calcium cadmium vanadium oxide CaCdV<sub>2</sub>O<sub>7</sub> (space group C2) | DFT-r2SCAN | average distance from Cd to its 6 nearest neighbors 2.312 Å | average distance from Ca to its 6 nearest neighbors 2.364 Å